Ga$_2$Pt$_2$Ba (P4/nmm, #129), neutral platinum-site vacancy (V$_{\mathrm{Pt}}$) (5-fold site), 30-atom supercell by r²SCAN+SOC → near-Fermi-level density of states (DOS, window half-width ≈ 0.4 eV) 0.499 states/eV per atom